Simulation summary

Hf2InC (R3m) was studied in DFT (PBEsol), where its density of states within about 0.2 eV of the Fermi level equals 0.246 states/eV per atom and its mean Fermi velocity equals 6.191 10⁵ m/s.
A (110) film of ScHfZn2 (about 9 Å thick, with Zr for the outermost Hf) was studied in HSE06 hybrid DFT, where its density of states within about 0.2 eV of the Fermi level equals 0.596 states/eV per atom.